Simulation summary

We ran RPBE on rescaled r²SCAN geometries on (111) cleavage through a layer of substitutional Ta on Cu sites in copper [Fm3̄m, #225] (4.52 Ta per nm² or 1 per 4 primitive cells of the plane, neutral cell, cut between atomic planes 2.06 Å apart) (remark: not checked against measurements) and found that its rigid ΔW_sep per Ta atom (doped minus pure crystal) is 0.34 eV, its peak cohesive stress in unrelaxed cleavage, approximated by the stress at r2SCAN's peak-stress opening is 18.9 GPa and its relative change in peak traction compared with the pure crystal, estimated at the r2SCAN peak opening is 8.9 %.